Calculated properties

* intermediate in the aqueous cleavage of the Si-H bond of Si(SiH3)3-H (a cluster model of silicon) by HF, 4 further explicit waters, etchant at 1 mol/L, associative path; at this point: adduct: ωB97M-V/SMD//B3LYP-D4 Si-H Wiberg bond order (bond to the leaving group) 0.91, intrinsic atomic orbital charge on the central Si 0.34 e, intrinsic atomic orbital charge on the leaving H -0.14 e, Si-F Wiberg bond order (new bond) 0.25
* second transition state in the aqueous cleavage of the Si-H bond of Si(OSiH3)(SiH3)2-H (a cluster model of silicon's native oxide) by water (helped by H3PO4), 3 further explicit waters, etchant at 1 mol/L, associative path; at this point: 2 H transfers: ωB97M-V/SMD//B3LYP-D4 Si-H Wiberg bond order (bond to the leaving group) 0.75, intrinsic atomic orbital charge on the central Si 0.75 e, intrinsic atomic orbital charge on the leaving H -0.28 e
* intermediate in the aqueous cleavage of the Si-H bond of Si(SiH3)2F-H (a cluster model of silicon) by acid hydrolysis with H3O⁺, 3 further explicit waters, etchant at 1 mol/L, associative path; at this point: adduct: ωB97M-V/SMD//B3LYP-D4 Si-H Wiberg bond order (bond to the leaving group) 0.93, intrinsic atomic orbital charge on the central Si 0.69 e, intrinsic atomic orbital charge on the leaving H -0.13 e, Si-O Wiberg bond order (new bond) 0.20